HSE06 gives the complex formed by the fluorine interstitial and beryllium incorporated on the silicon sublattice in 4H-carborundum (lowest-energy configuration for each charge state) (remark: not checked against measurements) a relaxation volume in charge state -1 with the Fermi level at the valence band maximum of 8.1 Å^3, a trace of the relaxation volume tensor for q = -1, EF at the CBM of 7.7 Å^3, a formation energy shift per percent of tensile biaxial (001) strain, q = -1, at EF = EV of 13 meV/%, a minimum ∂E_form/∂ε over orientations, uniaxial tension along [100] with lateral relaxation, charge state -1, Fermi level at Ev of -2 meV/% and a maximum strain derivative of the defect formation energy over orientations, uniaxial tension along [100], charge state -1, Fermi level at the VBM of 20 meV/%.